Simulation summary

Compound  Space group  System  Functional  Remark  Result  measured
body-centered cubic K  -  (111)-oriented surface, d_slab = 7.6 Å  DFT (r2SCAN)  doubtful: the k-mesh, or the interpolation on it, may be too coarse  work function 2.1 eV  K (Im-3m): work function = 2.2 eV (photoelectric)
Ga7P6As  Cm, no. 8  aluminum at the gallium position (Al_Ga) (site 2 of 4), 1/14 substitution  SCAN  -  calculated widest DOS gap near the Fermi level EF 1.709 eV; calculated ε(lowest unoccupied) − ε(highest occupied) 1.709 eV  -
Ru2CoNiSi8  C2/m, no. 12  -  DFT (PBE)  -  a 14.02 angstrom; unit-cell parameter b 3.842 angstrom; lattice constant c 6.352 angstrom; D_calc 5.377 g/cm^3; nearest-neighbor distance averaged over all atoms 2.330 angstrom; conventional unit-cell parameter β 100.7 deg  -
Si2GeSn  P3m1, no. 156  phosphorus at the germanium position (P_Ge), 1/9 substitution  DFT (PBE)  doubtful: it includes the strain energy of another functional's geometry  substitutional energy -0.1 eV  -
NaReO4  I4_1/a, no. 88  -  DFT (r2SCAN)  -  calculated widest DOS gap near the Fermi level EF 3.855 eV; calculated ε(lowest unoccupied) − ε(highest occupied) 3.855 eV  -
SnGeO4  P2/c, no. 13  neutral missing germanium atom (V_Ge), 24 atoms per supercell  DFT (r2SCAN)  -  average outward displacement of the defect's nearest neighbors 0.135 angstrom; maximum host-atom displacement Δr_max 0.258 angstrom  -
Hf2Te2H3F  Fmmm, no. 69  -  DFT (PBEsol)  -  density of states N(E) averaged over approximately EF ± 0.4 eV 0.279 states/eV per atom  -
CsRbPdCl6  F-43m, no. 216  -  DFT (r2SCAN)  -  a 10.12 angstrom; D_calc 3.442 g/cm^3; nearest-neighbor distance averaged over all atoms 2.612 angstrom; nearest-neighbor distance averaged over Cl atoms 2.334 angstrom  -
alpha-Ca  -  (110)-oriented surface, d_slab = 17.4 Å  MEAM (force field)  -  γ_surf 0.5 J/m2  -
HfZrO4  Pc, no. 7  -  DFT (PBE)  -  a 5.166 angstrom; unit-cell parameter b 5.217 angstrom; lattice constant c 5.352 angstrom  -
Rb6PAs  P-6m2, no. 187  (11-20)-oriented surface, d_slab = 6.1 Å  DFT (PBE)  -  electron affinity 1.9 eV  -
TiMg  Pm-3m, no. 221  (110)-oriented surface, d_slab = 14.1 Å  PET-OMat-S (machine-learned potential)  -  γ_surf 1.0 J/m2  -
HfTiTaN3  P3m1, no. 156  (11-20)-oriented surface, d_slab = 7.7 Å  DFT (LDA)  -  density of states N(E) averaged over approximately EF ± 0.2 eV 0.513 states/eV per atom  -
Sn  -  thin film exposing the (110) face, ca. 10 Å thick, outermost tin exchanged for indium  DFT (PBE)  -  work function 4.0 eV  -
WMoO4  Cm, no. 8  atomically thin sheet, 2 monolayers  PBE+D3(BJ)  -  calculated band-gap energy 1.0 eV  -
ZrO2  -  (100) film, about 10 Å thick  DFT (PBEsol)  -  electron affinity 3.8 eV  -
InTe  -  cadmium at the indium position (Cd_In) in a sheet, 1/18 substitution  HSEsol  doubtful  total magnetization of the cell 1 Bohr magnetons  -
BiSbS3  Pnma, no. 62  -  PET-MAD-S 1.6+D3(BJ) (machine-learned potential)  -  average volume per atom 25 Å³/atom  -
Ge13Si3  P3m1, no. 156  arsenic at the germanium position (As_Ge) (site 1 of 13), doped with 7.69% arsenic  GFN1-xTB (tight binding)  -  calculated ε(lowest unoccupied) − ε(highest occupied) 0.000 eV  -
W2Se3Te  P3m1, no. 156  phosphorus at the tellurium position (P_Te), 1/4 substitution  DFT (PBE)  doubtful: the moment doesn't fit the electron count, so bands are partly filled on this k-mesh  total magnetization of the cell 0.671 Bohr magnetons; largest atomic spin magnetic moment 0.142 Bohr magnetons  -
Pb2SSe  R-3m, no. 166  (11-20)-oriented surface, d_slab = 4.3 Å  PET-OMat-S (machine-learned potential)  -  γ_surf 0.2 J/m2  -
Rb2SnBrCl5  I4mm, no. 107  -  SevenNet-l3i5 (machine-learned potential)  -  highest zone-center phonon frequency of the computed cell 278.5 cm⁻¹; mixing enthalpy with respect to Fm-3m Rb2SnBr6 and Fm-3m Rb2SnCl6 2.468 meV/atom  -
Fe3Co2Ni  P4/mmm, no. 123  (110)-oriented surface, d_slab = 8.1 Å  DFT (PBEsol)  -  work function 4.7 eV  -
wurtzite CdTe  P6_3mc, no. 186  (10-10)-oriented surface, d_slab = 8.1 Å  PW91  -  ionization potential (IP) 5.4 eV  CdTe (F-43m): ionisation energy = 5.7 eV